Calculated properties

Crystal & Symmetry & Functional & Result \\
\hline
PmLuSe$_3$ & Cmcm & r2SCAN+rVV10 shifted to the HSE06 gap & long-wavelength refractive index 2.76; high-frequency dielectric constant 7.60; refractive index at a wavelength of 589 nm 3.12; birefringence in the long-wavelength limit 0.096; birefringence at a wavelength of 589 nm 0.227; lowest photon energy with direct absorption coefficient α$_{dir}$ ≥ 1 μm⁻¹ 2.14 eV \\
Zn$_2$TiWO$_6$ & R3 & r2SCAN+U shifted to the HSE06 gap & long-wavelength refractive index 2.53; high-frequency dielectric constant 6.39; refractive index at a wavelength of 589 nm 2.17; birefringence in the long-wavelength limit 0.040; birefringence at a wavelength of 589 nm 0.363; lowest photon energy with direct absorption coefficient α$_{dir}$ ≥ 1 μm⁻¹ 1.27 eV \\
CaRhIO$_6$ & P-31c & r2SCAN shifted to the HSE06 gap & long-wavelength refractive index 2.09; high-frequency dielectric constant 4.37; refractive index at a wavelength of 589 nm 2.17; birefringence in the long-wavelength limit 0.256; birefringence at a wavelength of 589 nm 0.314; Abbe coefficient 17 \\
SrHgSiS$_4$ & Ama2 & r2SCAN+rVV10 shifted to the HSE06 gap & long-wavelength refractive index 2.31; high-frequency dielectric constant 5.35; refractive index at a wavelength of 589 nm 2.43; birefringence in the long-wavelength limit 0.207; birefringence at a wavelength of 589 nm 0.239; Abbe coefficient 15 \\